Calculated properties

We ran PBEsol on NaNbO3 (R3m) (+1.6% uniaxial strain along [0001], other dimensions held) and found that its mean nearest-neighbor separation is 2.001 Å, its shortest Na–neighbor distance in the first coordination shell is 2.516 Å and its distance from Na to its farthest first-shell neighbor is 2.516 Å.